Calculations on CoSnBr$_6$ (R-3) with r2SCAN yield a net magnetization of 0.38 μB/atom.
Calculations on OsHBr$_2$Cl$_4$ (C2/m) with Hartree-Fock yield a net magnetization of 0.38 μB/atom.
With rVV10, we obtain for Mn$_2$CoS$_2$O$_4$ (Cm) a net magnetization of 0.56 μB/atom.
Calculations on Co$_4$AgCu (Amm2) with vdW-DF-C09 yield a net magnetization of 1.12 μB/atom.